First-principles data

Ir6Cu3MgZn2 (Cmm2) | HSE | calculated band gap 0.00 eV
LiAlTe2O8 (C2/m), on the lattice of LiAlSe2O8 | HSE | calculated smallest valence-to-conduction band gap at the same k-point 3.152 eV
orthorhombic La2SSe2 (Immm, No. 71) | GGA-PBEsol | εs 15.7
tetragonal CdCsNaS4Sn (I-4, No. 82) | r²SCAN (remark: without LO-TO splitting) | top zone-centre optical mode 349 cm-1
tetragonal STe3Zn4 (I-42m, No. 121) | PET-MAD-S 1.6 (machine-learned potential) | E_form -0.67 eV atom⁻¹
cubic C2InSnY6 (Fm-3m, No. 225) | GAM | V/N 23.9 Å³ per atom
MgSc2HfO6 (R3) | MACE-MPA-0 (machine-learned potential) (remark: without LO-TO splitting) | top zone-centre optical mode 650 cm-1
BaSr2Bi2 (P-3m1), on the lattice of BaSr2Sb2 | GGA-PBEsol | lowest optical-branch frequency at the BZ center (negative for an imaginary mode) 58.46 cm-1
monoclinic Cu3Ga2LaO6 (C2/m, No. 12) | MACE-MPA-0+D3(BJ) (machine-learned potential) | bulk modulus B0 122 GPa
L12 Cu3Al (Pm-3m) | r²SCAN (remark: without LO-TO splitting) | top zone-centre optical mode 304 cm-1
cubic O8Sr6Zr (Fm-3m, No. 225), +4.5% strain along the [111] axis, no transverse cell relaxation | r²SCAN | average nearest-neighbour interatomic distance 2.375 angstrom | minimum distance from Sr to its nearest neighbors 2.559 angstrom | maximum distance from Sr to its first-shell neighbors 2.634 angstrom
monoclinic In2MgS2Te2 (C2, No. 5) | GGA-PBEsol | bulk modulus B0 28 GPa
Lu2Zr2S7 (Fd-3m) | HSE | V/N 23.0 Å³ per atom
monoclinic GaIn3P4 (Pm, No. 6) | HSE (remark: doubtful: it includes the strain energy of another functional's geometry) | E_form -0.36 eV atom⁻¹
Ca2ZrTiO6 (C2/m) | LDA | average electronic part of the relative permittivity 5.403 | long-wavelength refractive index n∞ averaged over polarisation directions 2.324
rhombohedral AuK4RbSb2 (R-3m, No. 166) | HSE | calculated band gap 1.41 eV